DFT results

Q: What does LAK on r²SCAN geometries give for an In atom (bonded to 6 O at 2.13 to 2.27 Å) in am-InGaZnO₄ (no defects, quench #5) (remark: such values missed their lab check, which had only other elements; a learned potential made the glass; the sign means little, as η is near 1)?
A: The ¹¹⁵In quadrupolar coupling constant C_Q is 98 MHz.

Q: What does CCSD(T)//ωB97X-D3(BJ) give for the gas-phase dissociative electron attachment e⁻ + ZnMeF → ZnF⁻ + CH3 (remark: not checked against measurements)?
A: The 0 K thermochemical limit for the reaction is 1.40 eV.